Calculated properties

formula & space group & case & theory & remark & result \\
\hline
GaAsSiTe & P3m1, #156 & - & rev-vdW-DF2 & - & lowest zone-centre optic mode frequency (negative when imaginary) 56.28 cm⁻¹ \\
Zn2SnSiAs4 & I-42m & +0.8% biaxial strain in the (001) plane & HSE & - & lowest zone-centre optic mode frequency (negative when imaginary) 72.31 cm⁻¹ \\
PtTa & Pmma, #51 & -2% uniaxial strain parallel to [001] & EAM (force field) & doubtful: it relaxed to a cell whose proportions differ from the given one's by over 8% & lowest zone-centre optic mode frequency (negative when imaginary) -73.87 cm⁻¹ \\
AlGaBa2 & R3m, #160 & ε_biax = +4.5% in the (0001) plane, all other strains zero & r²SCAN & - & lowest zone-centre optic mode frequency (negative when imaginary) 48.61 cm⁻¹ \\
β-mercury sulfide & - & +0.5% uniaxial strain parallel to [001] & GGA-PBEsol & - & lowest zone-centre optic mode frequency (negative when imaginary) 174.9 cm⁻¹ \\
AlGa4P4Sb & Imm2, #44 & ε_biax = -3% in the (001) plane, all other strains zero & GGA-PBEsol & - & lowest zone-centre optic mode frequency (negative when imaginary) 46.79 cm⁻¹ \\
Pt2TiS3Se3 & Cm, #8 & (001) biaxial strain, ε = -2.25% & rVV10 & - & lowest zone-centre optic mode frequency (negative when imaginary) -76.29 cm⁻¹ \\
Ti4SiC2Sb & P-6m2, #187 & - & GGA-PBEsol & - & lowest zone-centre optic mode frequency (negative when imaginary) 95.10 cm⁻¹; phonon-limited basal-plane resistivity at 300 K 14.62 μΩ·cm; c-axis resistivity due to electron-phonon scattering at 300 K 28.71 μΩ·cm; λep 0.362; electronic MFP λe (T = 300 K) 6.801 nm \\
Ag2Ga2S3Se & C2 & - & HISS & - & lowest zone-centre optic mode frequency (negative when imaginary) 39.81 cm⁻¹ \\
Zn4CdMgSe2Te4 & C222, #21 & sheared by +3.6% between the [100] and [010] axes & r²SCAN & - & lowest zone-centre optic mode frequency (negative when imaginary) 43.08 cm⁻¹; ε∞ (isotropic average) 6.897; n_avg (long-wavelength limit, mean over directions) 2.626 \\
Sr2AlAsO6 & Fm-3m & - & r²SCAN+D3(BJ)-ATM & - & lowest zone-centre optic mode frequency (negative when imaginary) 133.1 cm⁻¹; ε∞ (isotropic average) 3.791; n_avg (long-wavelength limit, mean over directions) 1.947; optical birefringence (extraordinary minus ordinary) 0.000 \\
Ge3Sn3S2Se4 & P-3m1, #164 & - & PET-OMAD-S (machine-learned potential) & - & lowest zone-centre optic mode frequency (negative when imaginary) -80.57 cm⁻¹ \\
AgRbC2 & P4/mmm, #123 & - & r²SCAN+D3(BJ) & - & lowest zone-centre optic mode frequency (negative when imaginary) 42.36 cm⁻¹; ε∞ (isotropic average) 3.215; n_avg (long-wavelength limit, mean over directions) 1.793; optical birefringence (extraordinary minus ordinary) 0.454 \\
Zn2As3Br & C2/c, #15 & - & r²SCAN & - & lowest zone-centre optic mode frequency (negative when imaginary) 52.89 cm⁻¹; mean phonon thermal conductivity κph at a temperature of 300 K 4.776 W/m-K; κl,avg (300 K, no isotope scattering) 4.817 W/m-K \\
Al3Rh2Mn & P4/mmm, #123 & with the lattice vectors of MnCo2Al3 & SOGGA & - & lowest zone-centre optic mode frequency (negative when imaginary) 150.9 cm⁻¹ \\
PtRu2Nb & P4/mmm, #123 & sheared by +3.38% between the [100] and [001] axes & HSE & - & lowest zone-centre optic mode frequency (negative when imaginary) 108.7 cm⁻¹ \\